According to one-shot HSE06 on r2SCAN+rVV10 orbitals and geometries, a free-standing (100) film of 6 cation layers cut from polar orthorhombic (Pca21) HfO2 (polar axis c, with 2 NH3 taken up on each face per 25 Å² cell) (remark: not checked against measurements; it may have no barrier to the lower form; sensitive to the arrangement of H; only metastable; the k-mesh can miss a band edge) has an E$_{vac}$ − E$_{VBM}$ averaged over both surfaces of 4.93 eV, a mean electron affinity of the two faces of 0.67 eV and a calculated band-gap energy (counting any surface states) of 4.25 eV.
At the r2SCAN+rVV10 level, a vacuum-separated ZrO$_2$ (111) slab containing 8 cation planes and constructed from the nonpolar orthorhombic structure (space group Pbcn) (indices defined for lattice constants 5.0, 5.6, 5.2 Å, nothing adsorbed) (remark: not checked against measurements; the Pbcn crystal isn't quite a minimum; it may have no barrier to the lower form; only metastable; the k-mesh can miss a band edge) shows an E$_{vac}$ − E$_{VBM}$ averaged over both surfaces of 7.04 eV, a mean electron affinity of the two faces of 2.58 eV and a calculated band-gap energy (counting any surface states) of 4.46 eV.
At the r2SCAN+rVV10 level, a free-standing (010) film of 5 cation layers cut from non-polar orthorhombic (Pbcn) Hf0.5Zr0.5O2 (indexed on a 4.9 × 5.7 × 5.2 Å cell, Hf and Zr in alternate planes, bare) (remark: the same calculation in HSE06 missed its lab check; the k-mesh can miss a band edge) shows an ionization energy from the bulk VBM at the surface with the higher vacuum level of 7.97 eV and a depth of the bulk valence band maximum below the lower of the two surface vacuum levels of 7.74 eV.